First-principles data

formula & space group & case & functional & remark & net magnetization [Bohr magnetons per atom] \\
\hline
orthorhombic CrFe$_4$Al$_6$ & Immm & - & r2SCAN & - & 0.83 \\
monoclinic In$_3$Ti$_2$SnO$_6$ & C2/m & - & LDA & - & 0.12 \\
barium ruthenium vanadium oxide BaRuV2O8 & P-3m1, no. 164 & (10-10) face, 9.5 Å thin film & HISS & - & 0.17 \\
(0 0 1)-oriented tetragonal IrCo$_8$ surface & I4/mmm & d$_{slab}$ = 3.5 Å & HSE06 & doubtful: the cells may be in different spin or electronic states, so their differences needn't come from the stated change & 1.95 \\
monoclinic Ca$_2$RuIrO$_6$ & C2/m & - & rMS-RPBEl & - & 0.21 \\
(0 0 1)-oriented monoclinic NiVO$_4$ surface & C2/m & d$_{slab}$ = 12.0 Å & PBEsol & - & 0.09 \\
tetragonal Ti$_2$Ag$_3$ & I4/mmm & - & r2SCAN & - & 0.44 \\
(1 0 0)-oriented tetragonal SrMnSb$_2$ surface & P4/nmm & d$_{slab}$ = 8.7 Å & BLYP & not the ground state & 0.62 \\
(1 0 0)-oriented tetragonal CoPtNi$_2$ surface & I$\bar{4}$m2 & d$_{slab}$ = 9.0 Å & r2SCAN & - & 1.03 \\
VPd3 & Pm-3m & (111) surface, 11.1 Å film & r2SCAN & - & 0.44 \\
(1 1 0)-oriented orthorhombic Fe$_4$PdNi$_5$ surface & Pmmm & d$_{slab}$ = 6.1 Å & PBEsol & - & 1.49 \\
tetragonal Ce$_2$Fe$_2$O$_3$S$_2$ & I4/mmm & - & HSE06 & doubtful & 0.67 \\
MnP-type FeAs & Pnma & - & PBEsol & not the ground state & 0.24 \\
(1 1 0)-oriented tetragonal CoNi$_4$ surface & I4/m & d$_{slab}$ = 7.8 Å & PBEsol & - & 0.88 \\
PtCuAl & - & (110) surface slab, thickness ~8 Å, Co replacing the outermost Cu atoms & r2SCAN & - & 0.36 \\
(0 0 1)-oriented tetragonal Cs$_4$RuO$_4$ surface & I4/m & d$_{slab}$ = 5.9 Å & r2SCAN & not the ground state & 0.22 \\
(1 1 0)-oriented tetragonal Fe$_4$GaAl$_5$ surface & P4/mmm & d$_{slab}$ = 4.1 Å & PBEsol & - & 0.83 \\
(1 1 0)-oriented tetragonal TaFe$_4$Al$_3$ surface & P4/mmm & d$_{slab}$ = 6.2 Å & PBEsol & - & 0.57 \\
hexagonal Fe$_6$BGe$_2$ & P$\bar{6}$2m & - & PBEsol+SOC & - & 1.39 \\
(0 0 1)-oriented tetragonal MnGaSn surface & I4/mmm & d$_{slab}$ = 6.1 Å & HSE06 & - & 1.27 \\
EuAuZn2Ge & Fmm2 & - & PBEsol+SOC & - & 1.35 \\
GdPt2Ge2 & P4/nmm & (100) surface, 8.5 Å film & PBEsol & - & 1.40 \\
hexagonal Hf$_2$Mn$_3$Ge & P6$_3$/mmc & - & r2SCAN & - & 1.20 \\
(0 1 0)-oriented orthorhombic Fe$_2$Pt$_3$ surface & Fdd2 & d$_{slab}$ = 6.5 Å & BLYP & - & 1.45 \\